First-principles data

As on Zr's site in monoclinic ZrO2 [P21/c] (net spin 1 μB at charge -2 and 0 μB at charge -3) was studied in HSE06 (remark: one charge is never the lowest (negative U); the same atoms are lower as another defect), where its mass-weighted displacement ΔQ between the charge states (-2/-3) equals 3.19 amu^½ Å and its largest displacement of an atom between the charge states (-2/-3) equals 0.24 Å.
decomposition of adsorbed Rh(CH2CHCH2)(CO)2 to adsorbed Rh(CH2CHCH2)(CO) and adsorbed CO on Rh(211) with 11.2 preadsorbed H atoms per nm² (1.07 nm² cell) was studied in harmonic transition-state theory on rev-vdW-DF2 (remark: this method missed its lab check on clean surfaces' barriers; may be too fast, as any rise to the separated fragments isn't counted), where its log10 of the forward rate constant in s⁻¹ (200 °C) equals 10.7, its log10 of the forward rate constant in s⁻¹ (300 °C) equals 11.1, its log10 of the forward rate constant in s⁻¹ (400 °C) equals 11.4 and its log10 of the reaction probability per collision from the gas (300 °C, if the layer doesn't block it) equals 0.0.
Within HSE06, a Si vacancy with 3 added H atoms near the Si4O5N2/Si(001) interface (3.4 Å into the Si from interface 1) (remark: one site in one model; this method missed its lab check) is found to have an isotropic Si-29 hyperfine coupling of the atom with the most spin (charge state 0) of -285.3 MHz.
Within rev-vdW-DF2, the dissociation step *CCHCHCHCO → *CHCHCHC + *CO on the (111) facet of Pt is found to have a C-C distance in the transition state (breaking bond) of 2.06 Å, a magnitude of the transition state's imaginary frequency (rigid slab) of 454 cm-1, a net Bader charge on the adsorbate in the transition state of -0.20 e and a zero-point correction to the forward barrier of -0.07 eV.